{"formula": "cubic molybdenum", "sg": "No. 229", "case": "[-111] step on the (211) surface, 1 ML high, unreconstructed", "xc": "r2SCAN+rVV10 on rescaled PBEsol geometries", "remark": "this method missed its lab check; depends on the convention for the terraces' area, here their perpendicular projection", "isolated-step energy per unit length (extrapolated from terrace widths of 6.6 to 15.5 Å) [meV/Å]": 78.6}
{"formula": "cubic copper", "sg": "No. 225", "case": "[1-10] step on the (110) surface, 1 ML high, unreconstructed", "xc": "LDA on rescaled PBEsol geometries", "remark": "the same calculation in r2SCAN+rVV10 missed its lab check; not converged with the slab's thickness or the k-mesh", "isolated-step energy per unit length (extrapolated from terrace widths of 5.4 to 16.1 Å) [meV/Å]": 1.8}